Computed values

Compound & Symmetry & Case & Method & Work function [eV] \\
\hline
AgAu5Si & P4/mmm & (111) surface & DFT (r2SCAN) & 4.9 \\
Ti₅In₂C₃ & R-3m & (01-12) slab & DFT (r2SCAN) & 4.0 \\